α-cristobalite SiO$_2$(101) surface with 2.4 OSi(CH3)3 and 2.4 OH groups per nm², Sn atom (bonded to 4 Cl, and to O of the surface) of intact adsorbed SnCl4, coverage 0.61 per nm² | PBEsol ΔSCF on r2SCAN+rVV10 geometries (remark: not checked against measurements; one of several forms of this termination; less sure, as electrons probably drifted into a level that the hole pulls down) | Sn 3d5/2 binding energy shift relative to Sn bonded to 4 Cl in gas-phase SnCl$_4$: -1.83 eV
HfO2 in Pca21, Al on Hf's site next to Sc on Hf's site, charge -1, spin 1/2, about C1 symmetry, nucleus: Al with 6 O at 1.91 to 2.03 Å, part of the defect, 1.91 Å from the atom with the most spin | r2SCAN on HSE06 geometries (remark: this charge is never the stable one; the electron may be partly the host's own) | ²⁷Al nuclear quadrupole coupling constant (NQCC): -4.19 MHz | spin density integrated over the atom's Voronoi cell: -0.009 electrons
4-cation-layer brookite TiO$_2$(111) slab in vacuum, indexed on a 9.2 × 5.4 × 5.1 Å cell, with 7 H2O taken up on each face per 74 Å² cell | r2SCAN+rVV10 (remark: the same calculation in HSE06 missed its lab check; some molecules are loosely bound and turn easily; sensitive to the arrangement of H; the k-mesh can miss a band edge) | IE from the bulk valence band edge (two-face mean): 6.95 eV
amorphous In-Ga-Zn-O (In:Ga:Zn = 1:1:4), Zn atom (neighbours O at 1.88, 1.92 and 2.03 Å; nearest metal Zn at 2.64 Å; 1.77 Å from the defect) at an O vacancy with one H 2.3 Å away (charge 0; as H on metal; the missing O was bonded to 1 In and 3 Zn; the metals nearest to the vacant site are Zn at 1.7 Å, Zn at 1.8 Å, Zn at 1.8 Å, In at 2.3 Å and Ga at 3.6 Å) | HSE06 on r2SCAN geometries (remark: not checked against measurements; a learned potential made the glass; it may ionize in a larger cell; the isotropic part lacks core polarization; this form is never the stable one in HSE06) | A$_{iso}$(⁶⁷Zn): 131 MHz | smallest-magnitude principal value of the ⁶⁷Zn hyperfine tensor: 120 MHz | principal ⁶⁷Zn hyperfine coupling constant of intermediate magnitude: 124 MHz | largest-magnitude principal value of the ⁶⁷Zn hyperfine tensor: 150 MHz